DFT results

[r2SCAN+rVV10] KCuZrSe3 [Cmcm]: density = 5.03 g/cm³, energy above competing phases = -56 meV/atom, cohesive energy = 4.51 eV/atom
[r2SCAN meta-GGA] Cu5Zn4Ga [C2/m]: density = 8.59 g/cm³, energy above competing phases = 14 meV/atom, cohesive energy = 2.93 eV/atom, states at Fermi level = 0.22 per eV per atom
[r2SCAN+rVV10] NaAsTe2 [R-3m]: density = 5.21 g/cm³, energy above competing phases = 43 meV/atom, cohesive energy = 2.70 eV/atom
[r2SCAN meta-GGA] ZnCu4Pt4 [I4/mmm]: density = 14.94 g/cm³, energy above competing phases = 99 meV/atom, cohesive energy = 4.60 eV/atom, states at Fermi level = 0.52 per eV per atom
[r2SCAN meta-GGA] InTlLi2O4 [I-4m2]: density = 7.18 g/cm³, cohesive energy = 3.96 eV/atom
[r2SCAN meta-GGA] K3SbS4 [R3m]: density = 2.62 g/cm³, cohesive energy = 3.18 eV/atom
[r2SCAN meta-GGA] PbHgK [P6_3/mmc]: density = 7.89 g/cm³, energy above competing phases = 94 meV/atom, cohesive energy = 1.58 eV/atom, states at Fermi level = 0.40 per eV per atom
[r2SCAN meta-GGA] RhCuO2 [P6_3/mmc]: density = 7.04 g/cm³, energy above competing phases = -38 meV/atom, cohesive energy = 4.56 eV/atom
[DFT (PBEsol)] AuLaSiH [P3m1]: density = 9.05 g/cm³, states at Fermi level = 0.52 per eV per atom
[r2SCAN meta-GGA] CrLaF6 [R-3]: density = 5.38 g/cm³, energy above competing phases = 43 meV/atom, cohesive energy = 5.35 eV/atom
[r2SCAN meta-GGA] xenotime ErPO4: density = 6.25 g/cm³, energy above competing phases = -183 meV/atom
[r2SCAN+D4] Sb4Br3 [P-1]: density = 4.73 g/cm³
[r2SCAN meta-GGA] ReNb2Ti [Fm-3m]: density = 10.54 g/cm³, cohesive energy = 6.48 eV/atom, states at Fermi level = 1.08 per eV per atom
[DFT-LDA] Pb2Sc2Ca2O [I4/mmm]: density = 6.48 g/cm³, states at Fermi level = 0.16 per eV per atom
[r2SCAN meta-GGA] K2Pb(CO3)2 [R-3m]: density = 4.05 g/cm³, energy above competing phases = 18 meV/atom, cohesive energy = 5.06 eV/atom
[r2SCAN+rVV10] HgZn(AsO4)(OH) [Pnma]: density = 6.82 g/cm³, energy above competing phases = -32 meV/atom, cohesive energy = 3.72 eV/atom
[r2SCAN meta-GGA] AgNi3N [Pm-3m]: density = 9.07 g/cm³, energy above competing phases = 9 meV/atom, cohesive energy = 4.32 eV/atom, states at Fermi level = 0.64 per eV per atom
[r2SCAN+rVV10] YbBr2 [Pnnm]: density = 5.80 g/cm³, energy above competing phases = 16 meV/atom, cohesive energy = 3.90 eV/atom
[r2SCAN+D4] GeBr2 [P-3m1]: density = 4.34 g/cm³, energy above competing phases = 27 meV/atom
[DFT (PBE)] Ga3Mg [Pm-3m]: density = 5.17 g/cm³, energy above competing phases = 13 meV/atom, cohesive energy = 2.43 eV/atom, states at Fermi level = 0.33 per eV per atom
[r2SCAN+rVV10] HfPbTl2Se4 [C2/c]: density = 8.24 g/cm³, energy above competing phases = -11 meV/atom, cohesive energy = 4.11 eV/atom
[r2SCAN+rVV10] LiSbS2 [C2/m]: density = 3.64 g/cm³, cohesive energy = 3.43 eV/atom
[optB86b-vdW] Li4PdPt [P6/mmm]: density = 6.71 g/cm³, energy above competing phases = -3 meV/atom, states at Fermi level = 0.26 per eV per atom
[r2SCAN meta-GGA] NiSrNa3Ge [P-3m1]: density = 2.40 g/cm³, energy above competing phases = 153 meV/atom, cohesive energy = 2.38 eV/atom, states at Fermi level = 0.57 per eV per atom